compound; space group; system; method; result
eta-Ni3W3C; -; (111) surface; r2SCAN; "adsorption energy of O by r2SCAN -1.56 eV; adsorption energy of N by r2SCAN -1.81 eV; adsorption energy of N less that of O by r2SCAN -0.25 eV"
CaNi35Zn44; P-1; (001) surface; r2SCAN; "adsorption energy of O by r2SCAN -0.83 eV; adsorption energy of C by r2SCAN 2.68 eV; adsorption energy of C less that of O by r2SCAN 3.50 eV"